{"formula": "Al4InSc3N8", "sg": "#6", "xc": "DD-r2SCANH", "calculated maximum bandgap in the neighbourhood of the Fermi energy [eV]": 4.493, "calculated HOMO-LUMO gap [eV]": 4.493}
{"formula": "Ge4Si3", "sg": "Cm", "case": "C substituting for Ge (site 6 of 8), 1 in 24", "xc": "HSE06 hybrid DFT", "calculated maximum bandgap in the neighbourhood of the Fermi energy [eV]": 1.039, "calculated HOMO-LUMO gap [eV]": 1.039}
{"formula": "Zn2SnSe4", "sg": "I-42m", "xc": "DFT-LDA", "calculated maximum bandgap in the neighbourhood of the Fermi energy [eV]": 0.939, "calculated HOMO-LUMO gap [eV]": 0.939}
{"formula": "Th2NAsO", "sg": "P3m1", "case": "neutral N vacancy, 30-atom cell", "xc": "r2SCAN meta-GGA", "calculated maximum bandgap in the neighbourhood of the Fermi energy [eV]": 0.431, "calculated HOMO-LUMO gap [eV]": 0.000}
{"formula": "SnCd2O4", "sg": "#55", "case": "substitutional Pb impurity at the Cd site, 1 in 8", "xc": "HSEsol", "calculated maximum bandgap in the neighbourhood of the Fermi energy [eV]": 1.758, "calculated HOMO-LUMO gap [eV]": 1.758}
{"formula": "SiO2", "sg": "#12", "case": "substitutional Ge impurity at the O site (site 8 of 8), 1 in 24", "lab value": "undoped SiO2 (phase not stated): band gap 9.0 eV (300 K)", "xc": "SCAN+rVV10", "calculated maximum bandgap in the neighbourhood of the Fermi energy [eV]": 2.599, "calculated HOMO-LUMO gap [eV]": 2.599}
{"formula": "ilmenite-type TiZnO3", "case": "substitutional Bi impurity at the Zn site, 1 in 8", "lab value": "undoped TiZnO3 (R-3): band gap 3.06 eV", "xc": "LDA+U", "calculated maximum bandgap in the neighbourhood of the Fermi energy [eV]": 2.589, "calculated HOMO-LUMO gap [eV]": 0.000}
{"formula": "Al4Ga3As7", "sg": "#8", "case": "neutral Al-site vacancy (site 1 of 4), 28-atom cell", "xc": "PBEsol+D3(BJ)", "calculated maximum bandgap in the neighbourhood of the Fermi energy [eV]": 0.591, "calculated HOMO-LUMO gap [eV]": 0.000}